An In monovacancy in Zn3In2Se6 in #146 (Wyckoff position 3a (0, 0, 0.5)) was studied in r2SCAN+rVV10 with HSE06 band edges (remark: further charges may be stable), where its emission width at 300 K (electron capture at charge 0) equals 0.30 eV. A Sr-on-Zr antisite defect in Sr6ZrO8 in #225 was studied in r2SCAN with HSE06 band edges (remark: further charges may be stable), where its unpaired electrons (charge 0) equals 2, its unpaired electrons (charge -1) equals 1 and its unpaired electrons (charge -2) equals 0.00. A Zn dopant on an In site in In2(CN2)3 in #167 was studied in r2SCAN with HSE06 band edges (remark: further charges may be stable), where its unpaired electrons (charge 0) equals 1 and its unpaired electrons (charge -1) equals 0.00. The (100) facet of SrTm2O4 in #62 (outermost layer half a plane of Sr, subsurface O, O, Tm2O, O, O, Tm2O, O, O, 2 Sr and O) was studied in r2SCAN (remark: 4f levels left out), where its empty surface states below conduction bottom equals 1.41 eV and its tensile surface stress averaged over directions equals -0.5 N/m.